[QSGW with the vertex] Ag₂CdSiSe₂S₂ [#5]: E_g (QSGW with vertex corrections) = 2.13 eV, lowest direct QP bandgap (QSGW incl. vertex correction) = 2.24 eV
[r2SCAN] Ni₅Pd₇ [#12]: largest local moment = 1.09 Bohr magnetons, volume magnetization μ_0M = 0.49 T, absolute spin polarisation at the Fermi level = 67 %, energy by which FM order is favored over the best competing order = 22 meV per magnetic atom
[r2SCAN+rVV10] CuAuInGaSe₄(110) [#82]: surface energy = 0.41 J/m²
[r2SCAN] Sc₂ZrN₃(101̄2) [#164]: surface energy = 1.47 J/m²
[r2SCAN+rVV10] InGa3Se4 [P3m1]: ρ = 5.17 g/cm3, energy above the lowest-energy combination of other phases = 15 meV per atom, crystal binding energy relative to isolated atoms = 3.47 eV atom⁻¹
[r2SCAN] HgIn4Sb4Te [R3m]: bulk modulus B = 42 GPa
[r2SCAN] Zr₂Te [#194]: ρ = 6.99 g/cm3, energy above the lowest-energy combination of other phases = 122 meV per atom, crystal binding energy relative to isolated atoms = 5.17 eV atom⁻¹, electronic DOS g(E_F) = 0.43 per eV per atom
[r2SCAN] Hg₃(AsO₄)(BO₃) [#33]: calculated smallest direct gap = 1.32 eV
[r2SCAN+rVV10] CaAgZn [C2/m]: ΔE_f = -0.28 eV atom⁻¹
[r2SCAN] ZnIn2Se4 [I-4], (102) surface: surface energy = 0.51 J/m²
[r2SCAN] ZnGaPS(010) [#31]: surface energy = 0.50 J/m²
[HSE06+D3] In₄GeSe₄ [#205]: calculated E_gap = 1.62 eV
[r2SCAN] Rh₃Zn₂Sb(101̄3) [#164]: surface energy = 1.29 J/m²
[rev-vdW-DF2] tantalum disulfide [#187]: calculated E_gap = 0.00 eV
[r2SCAN] Gd₂SbO₂ [#139]: ΔE_f = -2.90 eV atom⁻¹
[HSEsol] Pb₃SnTe₄ [#123]: average volume per atom = 32.8 Å³/atom
[r2SCAN] W₃B [#63]: G = 138 GPa, elastic modulus (E) = 364 GPa
[HSE06] Ba₂₄Nb₁₅TeO₆₄ [#160]: calculated E_gap = 2.13 eV
[r2SCAN] Ti4MoC5 [R-3m], dilute Yb solute: ytterbium heat of solution = -0.41 eV, Yb solution enthalpy at saturation = 0.22 eV, ΔV per Yb atom = 5.7 Å³
[r2SCAN] NdIr2B2 [Fddd]: G = 57 GPa, elastic modulus (E) = 156 GPa
[r2SCAN] B1 lead sulfide: G = 32 GPa, elastic modulus (E) = 81 GPa; vs measured: shear modulus = 33 GPa (cubic, polycrystal, 293 K, isotropic average from single-crystal data), Young's modulus = 70.2 GPa (300 K, ultrasonic pulse-echo)
[HSE06] zinc-blende beryllium oxide: ΔE_f = -2.86 eV atom⁻¹; vs measured: BeO (bromellite, P63mc): formation enthalpy = -145.7 kcal/mol
[r2SCAN] cubic zirconia, nonmagnetic calculation: calculated E_gap = 3.88 eV; vs measured: ZrO2 (cubic fluorite, Fm-3m): band gap = 5.8 eV (indirect)
[r2SCAN] Sc6Co16Si7 [Fm-3m], (110) surface: surface energy = 2.14 J/m²
[r2SCANh] Pb₃TiO₅ [#4]: magnetization M = 0.00 Bohr magnetons per atom
[r2SCAN+rVV10] NiOsSb4 [P2/m], (101) surface: workfunction = 4.52 eV
[HSE06] CaZrP₂ [#166]: calculated E_gap = 0.00 eV
[r2SCAN] TaNb [Cmmm]: ΔE_f = 0.00 eV atom⁻¹
[r2SCAN] Ti₁₆Fe₁₅As [#225]: bulk modulus B = 90 GPa
[r2SCAN] gadolinium dioxymonocyanamide [#164]: magnetization M = 0.00 Bohr magnetons per atom
[HSE06] Ba15CaZr4Ti12O48 [R3m]: calculated E_gap with SO coupling = 4.25 eV, ρ = 5.93 g/cm3, energy above the lowest-energy combination of other phases = 7 meV per atom
[r2SCAN, against HSE06's band edges] InAlP2 [P-4m2], Pt on In's site: defect donor level below the conduction band edge = 1.71 eV, acceptor ionisation energy (E_A − E_V) = 1.13 eV, deepest defect level measured from the nearest band edge = 1.13 eV